6H-SiC, started as P63mc by PET-OMAD-S (machine-learned potential) → energy relative to the R3m phase -0.10 meV/atom